{"formula": "bare Ru(0001)", "case": "C atom (in C8H20N2Si; bonded to N and 3 C; C-N 1.48 Å, C-C 1.53 Å) of reacted SiH2(NHtBu)2 (split into C8H21N2Si (on Ru) and H (on Ru)), coverage 0.63 per nm²", "xc": "r²SCAN ΔSCF on r²SCAN+rVV10 geometries", "remark": "not checked against measurements; other products may be lower", "initial-state part of the C 1s shift (relative to C bonded to N and 3 C in gaseous SiH2(NHtBu)2, after adding the adsorbate-free surface's work function) [eV]": 1.20}